Formula, Symmetry, System, Theory, Remark, Result
La₂Ru₃Ge₅, Ibam, "crystal structure from r2SCAN, cell edges c, a, b in order of increasing length", r²SCAN + Boltzmann transport with a constant mean free path, not checked against measurements, "orbital contribution to the transverse MR ratio (3-axis avg., B·λ = 100 T·nm) 6.6 %; orbital contribution to the transverse MR ratio (3-axis avg., B·λ = 1000 T·nm) 160 %; relative resistivity change from orbital motion in a longitudinal magnetic field, averaged over three axes at Bℓ = 100 T nm 2.8 %; relative resistivity change from orbital motion in a longitudinal magnetic field, averaged over three axes at Bℓ = 1000 T nm 30 %"
interstitial Al in a-SiN:H with 20 at.% H, -, "for q = +2, averaged over cells with only the lowest-energy site of each counted", r²SCAN, the glass is a bond-switching model; charge or spin leaves the guest in some cells; the guest binds to a flaw of the glass in some cells, Bader charge of Al 2.20 e; total magnetic moment 1 μ_B
amorphous SiO₂ with a surface OH density of 4.1 nm⁻², -, "band of the Si-O stretch of OH bonded to Si (mixed with the motion of the slab's own bonds; the higher in wavenumber of 2 such; one mode per cell) at the reacting site before the step O-H* + SiHCl3 → O-SiHCl2* + HCl, 1.5 nm² supercell", r²SCAN+rVV10, "not checked against measurements; one small patch, and a learned potential made the glass", surface-normal component of the infrared intensity per cell 59 km/mol
amorphous In-Ga oxide (In:Ga = 3:1), -, "In atom (bonded to 4 O; to 5 O without the defect; 3.24 Å from the defect) at interstitial H (charge +1; as a hydroxyl; nearest metals In at 2.4 Å, Ga at 2.7 Å, In at 2.7 Å, In at 2.8 Å and In at 2.9 Å)", HSE06 on r²SCAN geometries, "such values missed their lab check, which had only other elements; a learned potential made the glass; the sign means little, as η is near 1", QCC C_Q for In-115 -263 MHz
gaseous RuO, -, -, PBE0-D3(BJ), spin-orbit coupling is treated only roughly, "R(Ru-O), central atom-ligand 1.693 Å; intrinsic atomic orbital charge on the central Ru 0.60 e; q_Bader(Ru), central atom 0.71 e"
MeOH adsorbed on amorphous Si3N4 with 4.3 NH2 and 4.3 NH per nm², -, "intact molecule, surface coverage 0.86 nm^-2", r²SCAN+rVV10, "one small patch, and a learned potential made the glass; the surface is metastable, as it has a lower form", "deformation energy of the substrate 0.05 eV; deformation energy of the adsorbate 0.02 eV; interaction energy of the deformed adsorbate and surface -0.85 eV; E_ads,nl (nonlocal dispersion part of the adsorption energy) -0.19 eV; change in zero-point energy upon adsorption 0.04 eV; highest harmonic vibrational frequency of the adsorbate 3350 1/cm"
neutral Ta atom interacting with a neutral Au atom in vacuum, -, "lowest electronic state found, head-on collision, vs. center-of-mass energy", scalar-relativistic PBE0, not checked against measurements, closest-approach distance at 1000 eV 0.770 Å; closest-approach distance at 3000 eV 0.584 Å
ruthenium monoaluminide (RuAl), Pm3̄m, "unsupported 3.13-nm-thick nanosheet with (100) faces, made, 21-atomic-layer slab, Al termination on both surfaces, 300 K, current ∥ [010], atomic-sphere projection", r²SCAN, -, proportion of the total ballistic conductance G_bal in atomic plane 7 from the top (a plane of aluminum) 0.4 %; proportion of the total ballistic conductance G_bal in atomic plane 8 from the top (a plane of ruthenium) 10.9 %; proportion of the total ballistic conductance G_bal in atomic plane 9 from the top (a plane of aluminum) 0.4 %; proportion of the total ballistic conductance G_bal in atomic plane 10 from the top (a plane of ruthenium) 10.8 %; proportion of the total ballistic conductance G_bal in atomic plane 11 from the top (a plane of aluminum) 0.4 %
anatase-phase TiO₂ with 1 Zn substituted for Ti and 1 O atom removed in a cell of 8 formula units, -, "lowest-energy config. found, stress σ = 0", HSE06 on r²SCAN+rVV10 geometries, the same calculation in r2SCAN+rVV10 missed its lab check; these methods wrongly put other TiO2 phases below rutile, E − E_rutile -84.3 meV per formula unit
reaction Si2Cl6* → 2 SiCl3* on Ni/Si-terminated NiSi(111) precovered with 2.6 Si per nm², -, 1.16 nm² surface supercell, harmonic transition-state theory on optB88-vdW//rev-vdW-DF2, "the same calculation in rev-vdW-DF2 missed its lab check on clean surfaces' barriers; only an estimate, as no saddle converged; may be too fast, as any rise to the separated fragments isn't counted", "200 °C forward rate constant, log10(k/s⁻¹) 1.3; 300 °C forward rate constant, log10(k/s⁻¹) 3.4; 400 °C forward rate constant, log10(k/s⁻¹) 4.9; log10 of the reaction probability per incident gas molecule at 300 °C -7.8"
elemental ruthenium (Ru), Fm3̄m, "F interstitial at the (111) ISF, ΔE = E(site) − E(most stable bulk site)", PBEsol on rescaled r²SCAN geometries (VASP), not checked against measurements, relative energy of the site adjacent to 4 ruthenium atoms at a distance of 2.7 Å from the middle of the fault 0.247 eV; relative energy of the site adjacent to 4 ruthenium atoms at a distance of 4.8 Å from the middle of the fault -0.027 eV
bare Cu(111), -, "reaction [C4H10O3P]* + Ru(tmm)(CO)3 → [C4H10O3P]Ru(tmm)(CO)2* + CO (Ru(tmm)(CO)3 = tricarbonyl(trimethylenemethane)ruthenium) at a full inhibitor layer of butylphosphonic acid (bound by BuPO3H2 → PC4H10O3* + ½ H2; 5.4 per nm²), less one molecule per cell,, 1.48 nm² cell, gas at 10 Pa", transition-state theory on r²SCAN+rVV10, "not checked against measurements; from a constrained structure, not a true saddle; the products lie above the transition state; the reference layer relaxed to a lower form; the top may be a constrained point on the way into the layer; with estimated vibrations", Arrhenius activation energy referenced to the adsorbed state at 250 °C 2.69 eV; log10(A / s⁻¹) for the reaction from the adsorbed state at 250 °C 12.1; log10 of the forward rate constant from the adsorbed state (s⁻¹) at 250 °C -13.8; log10 of the reactive sticking probability at 250 °C -32.8